First-principles data

Compound & System & Method & Remark & Initial-state term of ΔE$_{B}$(N 1s) relative to the substrate line [eV] \\
\hline
beta-Si$_{3}$N$_{4}$ (0001) (clean surface) & surface N atom (bonded to 2 Si, and to W of the adsorbate; 0.2 Å below the adsorbate-free surface's top heavy atom) beside the adsorbed product of the step WF5* → WF4* + F* (earlier: WF6 dissociates at its bond to F), coverage 0.67 per nm² & r2SCAN ΔSCF on r2SCAN+rVV10 geometries & its lab check passed, but had no case like this; the surface is metastable, as it has a lower form; the product may have lower forms & 1.69 \\
clean TiN(100) & N atom (in C6H18N3Sn; bonded to 2 C and Sn, and to Ti of the surface; one of 3 alike) of the adsorbed product of the step Sn(NMe2)4 → Sn(NMe2)3* + NMe2*, coverage 0.86 per nm² & r2SCAN ΔSCF on r2SCAN+rVV10 geometries & its lab check passed, but had no case like this; the product may have lower forms & 0.78 \\